ordered WSe₁.₂₅Te₀.₇₅ [P3m1, no. 156], +2% biaxial strain parallel to (0001)
functional: r2SCAN+D3(BJ)
volume: 23 Å³/atom

Ag1 Pt1 [R-3m, no. 166], under an applied pressure of 7.5 GPa
functional: PBEsol
density of states within about 0.2 eV of the Fermi level: 0.673 states/eV per atom
mean Fermi velocity: 5.307 10⁵ m/s